First-principles data

Q: What does DFT (r2SCAN) give for Li5SrIr2 (P4/mmm)?
A: The density is 6.65 g/cm³, the energy above competing phases is 249 meV/atom, the cohesive energy is 2.94 eV/atom and the states at Fermi level is 0.39 per eV per atom.